DFT results

CuV5O12 in C2, no. 5 was studied in PBEsol+U (remark: signs depend on the cell's orientation), where its piezoelectric stress coefficient (e34) equals -0.30 C/m² and its piezoelectric stress coefficient (e36) equals 0.07 C/m².
Sr2MnTiO5 in Ima2, no. 46 was studied in r2SCAN+U and HSE06 (remark: signs depend on the cell's orientation), where its piezoelectric stress coefficient (e15) equals -0.41 C/m², its piezoelectric stress coefficient (e24) equals 0.81 C/m², its piezoelectric stress coefficient (e31) equals -1.39 C/m², its piezoelectric stress coefficient (e32) equals 1.20 C/m² and its piezoelectric stress coefficient (e33) equals 2.03 C/m².